PuLuO4 (R-3m) was studied in r2SCAN, where its bulk modulus equals 202 GPa.

Within HSE06, a neutral O-site vacancy in W2Sr3O9 (C2/c) is found to have a change of the net moment by a vacancy of 0.00 μB.